Calculated properties

Crystal; System; Method; Remark; Length of the Ru–O bond [Å]; Lower end of the Ru–Ru bond-length range [Å]; Maximum bond distance r_max(Ru–Ru) [Å]; Bond length between surface Ru and adsorbate Sn [Å]
(2×2)-O/Ru(0001) (0.25 ML, hcp hollow); "surface Ru atom (bonded to O and 9 Ru, and to Sn of the adsorbate; 1.1 Å below the adsorbate-free surface's top heavy atom) beside intact adsorbed Sn(NMe2)4, coverage 0.99 per nm²"; r2SCAN+rVV10; "at best metastable, as a reacted form is lower; a bond of the surface opens"; 1.99; 2.61; 2.77; 2.89